Calculated properties

According to RPBE, C lattice diffusion in face-centred cubic Cu (remark: the same calculation in r2SCAN missed its lab check) has a migration barrier of interstitial C of 1.06 eV.
At the HSE06 hybrid DFT level, the Ge-C pair (Ge_Si–C_Si) in beta-Si₃N₄ (charge -1, spin 1/2, about C1 symmetry, nucleus: Si with 4 N at 1.72 to 1.75 Å, 2.75 Å from the atom with the most spin) (remark: the isotropic part lacks core polarization) shows an eigenvalue of A(²⁹Si) closest to zero of -42.7 MHz, a middle principal silicon-29 HFC value by magnitude of -43.1 MHz and a ²⁹Si principal hyperfine coupling constant of largest magnitude of -49.6 MHz.
According to r²SCAN+rVV10//rev-vdW-DF2, the reaction Mo(cyclo[C(CH2)CHCHCHCHCH])(PhMe)* → Mo(PhMe)* + cyclo[C(CH2)CHCHCHCHCH]* on Mo(110) (remark: the same calculation in rev-vdW-DF2 missed its lab check; an adsorbate's ring lies on the surface, and has nearly left its metal) has an intrinsic activation energy of the surface step, from the adsorbed reactant of 0.66 eV.
At the r²SCAN-D4 on a saddle from the learned potential OrbMol-v2 level, the gas-phase silylation ZrF4 + Si2Cl6 → Zr(SiCl3)F3 + SiCl3F (remark: not checked against measurements; DFT didn't confirm this saddle) shows an electronic energy of the singlet transition state relative to the separated reactants of 144.7 kJ/mol.